PBEsol predicts that Ca2Co3O8 [C2/m] has a net magnetic moment of 0.23 μB per atom.
HSE06+D3(BJ) predicts that 1T-Se₂Zr [#164] has a calculated band gap of 0.97 eV. When it is measured, the optical gap is 1.2 eV (nominal composition, actually Se-deficient, optical measurements).
PBEsol predicts that substitutional bismuth on the germanium site (BiGe) (site 1 of 2) in tetragonal Ge₅TeY₈ [#82] (1 out of 10) has a substitution energy of 0.36 eV.
BEEF-vdW predicts that Sb substituting for Fe in L10 NiFe [P4/mmm] (1 in 16) has a density of states within about 0.4 eV of the Fermi level of 0.756 states/eV per atom, a spin polarisation near the Fermi level of -50.07 %, a net spin moment of the cell of 48.86 μB and a largest spin moment on one atom of 2.711 μB.
HSE06 predicts that the (0001) surface plane of hexagonal Ba₃MnN₃ [#176] (film 5.4 angstroms in thickness) (remark: doubtful: it includes the strain energy of another functional's geometry) has a surface energy of 0.44 J/m².
SCAN predicts that Pt substituting for Sn in rock-salt SnTe [Fm-3m] (1 in 16) (remark: doubtful: it includes the strain energy of another functional's geometry) has a substitution energy of 1.05 eV.
MS-PBEl predicts that neutral selenium on the tin site (SeSn) in a sheet of Pd₅Se₂Sn (32-site supercell) has a work function of 4.68 eV.
HSE06 gives trigonal Cd₃S₄Te₂Zn₃ [#156] a calculated widest gap near the Fermi level of 1.299 eV and a calculated gap between filled and empty levels of 1.299 eV.
PBEsol gives a (001) film of ZrIn2 (about 14 Å thick, with Al for the outermost In) a work function of 3.97 eV.
mTASK gives ZnGeWO6 [P-31c] a hole mass (harmonic mean over directions) of 1.607 m_e.
r2SCAN+SOC gives substitutional phosphorus on the tellurium site (PTe) (4-fold site) in monoclinic BTe₄Zr₄ [#12] (1 out of 12) a density of states within about 0.4 eV of the Fermi level of 0.362 states/eV per atom.
PBEsol gives a neutral vacancy on the selenium sublattice (VSe) in tetragonal SeSiTh [#139] (30-atom cell, chemical potentials of the pure elements) a formation energy of 3.88 eV.
PET-OMat-S (machine-learned potential) gives the (101̄0) surface plane of hexagonal Hf₆PtTe₂ [#189] (film 6.6 angstroms in thickness) a surface energy of 0.96 J/m².
r2SCAN gives orthorhombic Mo₂V [#63] a lattice constant a of 3.092 Å, a lattice constant b of 13.11 Å, a lattice constant c of 4.373 Å, a density of 9.101 g/cm³, a mean distance to the nearest neighbour of 2.654 Å and a shortest distance between two atoms of 2.642 Å.
r2SCAN+rVV10 gives the (101̄0) surface plane of hexagonal InMgNi₂ [#194] (film 7.4 angstroms in thickness) a work function of 4.54 eV.
HSEsol gives substitutional yttrium on the platinum site (YPt) in cubic PtTi₃ [#223] (doped with 25% yttrium) (remark: doubtful: the average over energy may be far from the value at the Fermi level itself, and can even change the other way) a density of states within about 0.4 eV of the Fermi level of 0.723 states/eV per atom.
r2SCAN predicts that the (110) surface plane of orthorhombic AlNZr₃ [#63] (film 12.8 angstroms in thickness) has a surface energy of 2.16 J/m².
LDA gives substitutional lithium on the cadmium site (LiCd) in orthorhombic CdP₂ [#33] (1 out of 8) (remark: doubtful: it includes the strain energy of another functional's geometry) a substitution energy of 0.12 eV.
r2SCAN predicts that the (001) surface plane of monoclinic BiFeSc₄ [#15] (film 10.3 angstroms in thickness) has a calculated band gap of 0.00 eV.
r2SCAN gives substitutional fluorine on the oxygen site (FO) (site 3 of 7) in monoclinic GeO₁₀Si₄ [#8] (1 out of 20) a substitution energy of 3.16 eV.
MACE-MPA-0+D3(BJ) (machine-learned potential) gives monoclinic SeTeZn₂ [#8] a shear modulus (Hill average) of 22.59 GPa, a Young's modulus (Hill average) of 59.76 GPa, a Poisson's ratio (Hill average) of 0.323, a longitudinal speed of sound in a polycrystal of 3.963 km/s, a transverse speed of sound in a polycrystal of 2.028 km/s and an elastic Debye temperature of 229.8 K.
PBEsol predicts that orthorhombic RhRuZr₂ [#38] has a formation energy of -0.67 eV per atom.
r2SCAN+D3(BJ)-ATM gives the (010) surface of CuIn2Se3Cl [Cm] (4.1 Å film) an electron affinity of 4.42 eV.
LDA predicts that the (100) surface plane of tetragonal AgCu₂PSe₄ [#121] (film 11.4 angstroms in thickness) has an electron affinity of 4.50 eV.